formula & space group & case & functional & result \\
\hline
Ba$_{3}$As$_{2}$O$_{8}$ & #166 & - & perturbation theory (r²SCAN) & ε$_{inf}$ specified in the AMSET settings 3.3 \\
Bi$_{4}$RbSe$_{7}$ & #12 & - & r²SCAN+rVV10 & magnetic moment 0.0 Bohr magnetons per atom \\
LaAuO3 & Pbcm & - & r²SCAN with the gap of HSE06, with independent particles & max. principal optical refractive index extrapolated to zero photon energy 2.36; Wemple–DiDomenico oscillator energy 7.0 eV \\
RhSrF$_{6}$ & #2 & - & r2SCAN meta-GGA & compression modulus 52 GPa \\
In$_{2}$Zn$_{2}$S$_{5}$ & #186 & - & r2SCAN meta-GGA & optical dielectric constant calculated with r2SCAN 7.28 \\
Ta$_{2}$Bi$_{2}$CaO$_{9}$ & #36 & - & r²SCAN+rVV10 & shear modulus μ 68 GPa; Young's modulus E 162 GPa \\
thortveitite-type Sc$_{2}$Ge$_{2}$O$_{7}$ & - & - & r2SCAN meta-GGA & m*$_{DOS}$,e 2.78 m_e; m*$_{DOS}$,h 11.81 m_e; closest approach in energy of the next band to the lowest conduction band in the vicinity of the CBM 0.26 eV; effective electron mass m$_{n}$* in the direction of lowest mass 1.73 m_e; effective electron mass m$_{n}$* in the direction of largest mass 3.44 m_e; magnitude of the exchange splitting of the conduction band edge 0.00 eV \\
LiAgGa2S4 & I-4 & - & HSE06 hybrid DFT & E$_{form}$ -0.9 eV/atom \\
Sc4Ge3O12 & P-1 & temperature: 300, grain: 20 & Boltzmann equation in PET-MAD, on a structure that the potential relaxed and DFT didn't & average lattice thermal conductivity at room temperature for a grain size of 20 nm (BTE, machine-learning potential) 3.12 W/mK \\
K$_{3}$NbO$_{8}$ & #121 & - & HSE06 hybrid DFT & calculated min. direct gap 4.77 eV \\
AlIn$_{2}$P$_{3}$ & #44 & temperature: 300, grain: 20 & HSE06 hybrid DFT & maximum directional lattice thermal conductivity κ$_{lat}$ at room temperature (BTE with HSE06 force constants) 42.50 W/mK; isotopically pure mean κ$_{L}$ at room temperature (HSE06, BTE) 35.33 W/mK; HSE06-BTE ratio of four-phonon to total scattering for heat-conducting modes at room temperature 10.8 %; phonon MFP at 50% of cumulative κ$_{L}$ at room temperature from the HSE06 Boltzmann transport equation 562.1 nm; phonon thermal conductivity along a at room temperature from the BTE with HSE06 force constants 42.50 W/mK; κ$_{ph}$,b (300 K, HSE06 BTE) 31.86 W/mK \\
RuSc$_{3}$Si$_{3}$ & #62 & - & r²SCAN with the coupling to phonons & linear specific heat coefficient γ$_{el}$ (r2SCAN, incl. any SOC correction) 11.96 mJ/(mol K²) \\